Simulation summary

SnPbLi2S2Se2 [P2] by AM05 (remark: doubtful: it includes the strain energy of another functional's geometry) -> formation energy -0.74 eV per atom
Sn3AuSr3 [P-1] by r2SCAN meta-GGA -> cell length a 4.917 Å, cell length b 6.394 Å, lattice parameter c 15.23 Å